Calculated properties

At the PBE level, trigonal Hf2Zr2NbVN6 (P3m1, trigonal) (2:2 superlattice) shows an electronic DOS in a window of about ±0.4 eV centered on the Fermi energy of 0.457 states/eV per atom, a spin polarisation of the electronic states near the Fermi level of 11.36 % and a largest local spin magnetic moment μ_spin of 0.364 Bohr magnetons. At the PBE level, rock-salt mercuric oxide (remark: doubtful: the average over energy may be far from the value at the Fermi level itself, and can even change the other way) shows an electronic DOS in a window of about ±0.4 eV centered on the Fermi energy of 0.188 states/eV per atom.